First-principles data

[r²SCAN+rVV10] BaLa3Ga4 [Pmmn]: net spin moment = 0.02 μ_B/atom